gamma-MoC / r2SCAN / imaginary part of the interband dielectric function at 3 eV: 30 / imaginary part of the interband dielectric function at 5 eV: 11
Pd4Cu in I4/mmm / r2SCAN / imaginary part of the interband dielectric function at 3 eV: 9.5 / imaginary part of the interband dielectric function at 5 eV: 5.4
La2Pt3InSn4 in P-4m2 / r2SCAN / imaginary part of the interband dielectric function at 0.5 eV: 46 / imaginary part of the interband dielectric function at 0.75 eV: 25 / imaginary part of the interband dielectric function at 1 eV: 18 / imaginary part of the interband dielectric function at 1.25 eV: 20 / imaginary part of the interband dielectric function at 1.5 eV: 19 / imaginary part of the interband dielectric function at 2 eV: 18
Y2GeP in Cmcm / r2SCAN / imaginary part of the interband dielectric function at 0.5 eV: 18 / imaginary part of the interband dielectric function at 0.75 eV: 14 / imaginary part of the interband dielectric function at 1 eV: 12 / imaginary part of the interband dielectric function at 1.25 eV: 12 / imaginary part of the interband dielectric function at 1.5 eV: 14 / imaginary part of the interband dielectric function at 2 eV: 9.6